DFT results

Crystal & Symmetry & System & Functional & Result \\
\hline
Ge₃N₄ & - & slab model of the (0001) surface, around 8 angstroms thick, outermost nitrogen swapped out for antimony & BLYP & ionization potential 4.90 eV \\
orthorhombic Ag₂BiSbSe₄ & Imma, No. 74 & (110) facet, 14.3 Å thick & HSE12s & ionization potential 4.59 eV \\
BaSrSi & Pnma & (100) surface, 12.6 Å film & BLYP & E_vac − E_F 1.69 eV \\
B6Sb & R-3m & - & PBEsol+D3 & electron effective mass m* 0.22 m_e \\
monoclinic KLi₂LuSb₂ & C2/m, No. 12 & - & PBEsol & lattice parameter along the a axis 8.007 Å; cell length b 4.628 Å; lattice parameter c 8.427 Å; volumetric mass density 5.014 g/cm³; average nearest-neighbour interatomic distance 2.915 Å; average distance between Lu and its 12 nearest neighbours 3.152 Å \\
Cr3B2 & P4/mbm & neutral Cr-on-B antisite, 30-atom cell & r2SCAN & maximum host-atom displacement 0.152 Å \\
monoclinic Li₂BaSiSSe₃ & Cm, No. 8 & - & HSE12s & theoretical band gap 2.93 eV \\
orthorhombic LaCu₄Al & Cmmm, No. 65 & - & WC & DOS near E_F (about ±0.4 eV) 0.533 states/eV per atom \\